DFT results

MoSSe (Imm2), sheet, 1 layer; SCAN; E_vac − E_VBM: 5.8 eV
CaCuP (P63/mmc), (11-20) facet, 6.0 Å film; optB88-vdW; E_vac − E_VBM: 4.0 eV
Al5As3PSb (R3m), (11-20) facet, 8.1 Å film; r2SCAN; average nearest-neighbor distance ⟨dNN⟩: 2.426 Å; slab thickness d between the centres of the outermost atoms: 7.284 Å; shortest interatomic contact: 2.315 Å
GeN2OSi (P21), (001) facet, 19.3 Å film; revPBE; calculated band gap Eg: 2.9 eV